First-principles data

am-Al2O3 with a surface OH concentration of 7.2 per nm², surface Al atom (bonded to 5 O, and to S of the adsorbate; 2.0 Å below the adsorbate-free surface's top heavy atom) beside intact adsorbed EtSH, coverage 0.90 per nm²; PBEsol ΔSCF on r²SCAN+rVV10 geometries (remark: its lab check passed, but had no case like this; one small patch, and a learned potential made the glass; the surface is metastable, as it has a lower form); Al 2p3/2 CLS relative to the substrate component 0.60 eV